Calculated properties

r2SCAN predicts that an O atom (bonded to 1 In, 1 Ga and 1 Zn; 3.66 Å from the defect) at an O vacancy (charge 0; the missing O was bonded to 2 Ga and 2 Zn; nearest metals Ga at 1.4 Å, Zn at 1.6 Å, Zn at 2.3 Å, Ga at 2.4 Å and Zn at 3.5 Å) in amorphous InGaZnO4 (remark: such values missed their lab check; a learned potential made the glass) has an electric quadrupole coupling constant C_Q of the O-17 nucleus of 4.97 MHz and an EFG tensor asymmetry of 0.51.
LAK on r²SCAN geometries gives an O atom (bonded to 3 In at 2.04 to 2.19 Å) in a-In–Ga–Zn–O with cation ratio In:Ga:Zn = 3:1:2 (quenched, defect-free, sample ID 7) (remark: such values missed their lab check; a learned potential made the glass) an electric quadrupole coupling constant C_Q of the O-17 nucleus of 2.29 MHz.
HSE06 on r²SCAN geometries predicts that an O atom (bonded to 2 Ga and 2 Zn; 3.02 Å from the defect) at an O vacancy holding one H (charge +1; as H on metal; the missing O was bonded to 1 In, 1 Ga and 2 Zn; nearest metals Ga at 1.9 Å, Zn at 2.0 Å, In at 2.5 Å, Zn at 2.6 Å and Zn at 3.3 Å) in a-In–Ga–Zn–O with cation ratio In:Ga:Zn = 1:1:4 (remark: such values missed their lab check; a learned potential made the glass) has an electric quadrupole coupling constant C_Q of the O-17 nucleus of -2.27 MHz.
HSE06 on r²SCAN geometries predicts that an O atom (bonded to 3 In and 1 Ga; 2.48 Å from the defect) at an O vacancy holding two H (charge +2; as one H on metal and a hydroxyl; the missing O was bonded to 3 In; nearest metals In at 1.9 Å, In at 2.1 Å, In at 2.3 Å, In at 3.1 Å and Ga at 3.3 Å) in a-In–Ga–Zn–O with cation ratio In:Ga:Zn = 2:1:1 (remark: such values missed their lab check; a learned potential made the glass; the sign means little, as η is near 1) has an electric quadrupole coupling constant C_Q of the O-17 nucleus of 1.72 MHz.